gas-phase reaction Cu(nacnac)(C2Me2) → Cu(nacnac) + butyne, C2Me2: 2-butyne, butyne: 2-butyne, nacnac: N,N'-dimethyl-2,4-pentanediiminato by ωB97M-V//PBE0-D3(BJ) (remark: this method missed its lab check) => bond dissociation enthalpy at 298 K 112.1 kJ/mol, Gibbs energy of reaction at 298 K and 1 bar 61 kJ/mol, Gibbs energy of reaction at 500 K and 1 bar 25 kJ/mol, Gibbs energy of reaction at 700 K and 1 bar -10 kJ/mol
gas-phase reaction SbBr2 → SbBr + Br by r2SCAN-D4//PBE0-D3(BJ) => bond dissociation enthalpy at 298 K 267.5 kJ/mol
gas-phase reaction YCl3(PH3) → YCl3 + PH3 by CCSD(T)//PBE0-D3(BJ) (remark: not checked against measurements) => bond dissociation enthalpy at 298 K 83.1 kJ/mol
gas-phase reaction SnCl3(hfac) → SnCl3 + hfac, hfac: hexafluoroacetylacetonato by r2SCAN-D4//PBE0-D3(BJ) (remark: not checked against measurements) => bond dissociation enthalpy at 298 K 285.8 kJ/mol
gas-phase reaction GeH2I2 → GeHI2 + H by ωB97M-V//PBE0-D3(BJ) => bond dissociation enthalpy at 298 K 316.5 kJ/mol, Gibbs energy of reaction at 298 K and 1 bar 279 kJ/mol, Gibbs energy of reaction at 500 K and 1 bar 254 kJ/mol, Gibbs energy of reaction at 700 K and 1 bar 227 kJ/mol
gas-phase reaction SrF2 → SrF + F by CCSD(T)//PBE0-D3(BJ) (remark: not checked against measurements) => bond dissociation enthalpy at 298 K 566.3 kJ/mol
gas-phase reaction V(nPr)4 → V(nPr)3 + nPr by ωB97M-V//PBE0-D3(BJ) => bond dissociation enthalpy at 298 K 183.7 kJ/mol, Gibbs energy of reaction at 298 K and 1 bar 128 kJ/mol, Gibbs energy of reaction at 500 K and 1 bar 87 kJ/mol, Gibbs energy of reaction at 700 K and 1 bar 46 kJ/mol
gas-phase reaction Zr(NHMe)(NMe2)3 → Zr(NMe2)3 + NHMe by r2SCAN-D4//PBE0-D3(BJ) (remark: not checked against measurements) => bond dissociation enthalpy at 298 K 360.0 kJ/mol
gas-phase reaction MgCl(SH) → MgCl + SH by PBE0-D3(BJ) (remark: not checked against measurements) => bond dissociation enthalpy at 298 K 334.3 kJ/mol, reaction entropy at 298 K and 1 bar 128 J/(mol K)
gas-phase reaction InH2Et → InHEt + H by CCSD(T)//PBE0-D3(BJ) (remark: not checked against measurements) => bond dissociation enthalpy at 298 K 297.7 kJ/mol
the gas-phase reaction VBr → V + Br by CCSD(T)//PBE0-D3(BJ) (remark: a ground state's spin is unsure; a large T1 diagnostic) => bond dissociation enthalpy at 298 K 345.4 kJ/mol
gas-phase reaction TiF(NMe2)3 → Ti(NMe2)3 + F by CCSD(T)//PBE0-D3(BJ) => bond dissociation enthalpy at 298 K 624.1 kJ/mol
gas-phase reaction TaF4(NiPr2) → TaF4 + NiPr2 by ωB97M-V//PBE0-D3(BJ) (remark: not checked against measurements) => bond dissociation enthalpy at 298 K 355.1 kJ/mol, Gibbs energy of reaction at 298 K and 1 bar 297 kJ/mol, Gibbs energy of reaction at 500 K and 1 bar 255 kJ/mol, Gibbs energy of reaction at 700 K and 1 bar 214 kJ/mol
the gas-phase reaction Ga(dmap)3 → Ga(dmap)2 + dmap, dmap: 1-dimethylamino-2-propoxo by ωB97M-V//PBE0-D3(BJ) (remark: not checked against measurements) => bond dissociation enthalpy at 298 K 404.5 kJ/mol, Gibbs energy of reaction at 298 K and 1 bar 337 kJ/mol, Gibbs energy of reaction at 500 K and 1 bar 289 kJ/mol, Gibbs energy of reaction at 700 K and 1 bar 241 kJ/mol
gas-phase reaction MoF3Cl2 → MoF3Cl + Cl by r2SCAN-D4//PBE0-D3(BJ) => bond dissociation enthalpy at 298 K 273.3 kJ/mol
gas-phase reaction InMe(OMe)2 → In(OMe)2 + Me by CCSD(T)//PBE0-D3(BJ) (remark: not checked against measurements) => bond dissociation enthalpy at 298 K 261.0 kJ/mol